Calculated properties

cubic Co2GaPb (Fm-3m)
functional: r2SCAN
E_f: 0.4 eV/atom